Simulation summary

Calculations on a two-dimensional structure of Zr₄S₆TeSe with GGA-PBE (remark: doubtful: it includes the strain energy of another functional's geometry) yield an enthalpy of mixing from the two-dimensional end members Zr₂S₃Se and Zr₂S₃Te of the same structure type of 0.815 meV per atom.